compound, symmetry, theory, result
Pd3Au2Zn, Cmmm, r²SCAN, ε_2^inter(0.5 eV) 19; ε_2^inter(0.75 eV) 25; ε_2^inter(1 eV) 33; ε_2^inter(1.25 eV) 36; ε_2^inter(1.5 eV) 29; ε_2^inter(2 eV) 17
Zr4MoC5, R-3m, r²SCAN, ε_2^inter(3 eV) 12; ε_2^inter(5 eV) 11
Ba3Mg4Zn4, Immm, r²SCAN, ε_2^inter(0.5 eV) 87; ε_2^inter(0.75 eV) 51; ε_2^inter(1 eV) 33; ε_2^inter(1.25 eV) 22; ε_2^inter(1.5 eV) 21; ε_2^inter(2 eV) 20
Hf2AsPS2, Imm2, r²SCAN, ε_2^inter(0.5 eV) 20; ε_2^inter(0.75 eV) 9.1; ε_2^inter(1 eV) 7.4; ε_2^inter(1.25 eV) 6.4; ε_2^inter(1.5 eV) 5.7; ε_2^inter(2 eV) 7.0
Ti3Te2, I4/mmm, r²SCAN+rVV10, ε_2^inter(0.5 eV) 21; ε_2^inter(0.75 eV) 23; ε_2^inter(1 eV) 15; ε_2^inter(1.25 eV) 19; ε_2^inter(1.5 eV) 13; ε_2^inter(2 eV) 17
BaMgTl, P4/nmm, r²SCAN, ε_2^inter(0.5 eV) 24; ε_2^inter(0.75 eV) 24; ε_2^inter(1 eV) 12; ε_2^inter(1.25 eV) 18; ε_2^inter(1.5 eV) 24; ε_2^inter(2 eV) 14
Ti4CBi2N, P-3m1, r²SCAN, ε_2^inter(0.5 eV) 41; ε_2^inter(0.75 eV) 41; ε_2^inter(1 eV) 38; ε_2^inter(1.25 eV) 32; ε_2^inter(1.5 eV) 25; ε_2^inter(2 eV) 17
MnNi6In, P4/mmm, r²SCAN, ε_2^inter(0.5 eV) 40; ε_2^inter(0.75 eV) 43; ε_2^inter(1 eV) 34; ε_2^inter(1.25 eV) 31; ε_2^inter(1.5 eV) 26; ε_2^inter(2 eV) 26